Compound & Space group & Functional & Result \\
\hline
monoclinic AuIn2PuO8 & #12 & r²SCAN & electron effective mass along b 1.9 m₀; electron effective mass at 2° from the normal to the ab plane 3.2 m₀; electron effective mass at 2° from the a axis 13 m₀ \\
EuGa2I6 & R3 & r²SCAN+rVV10 & m_n* parallel to the (001) plane 0.89 m₀ \\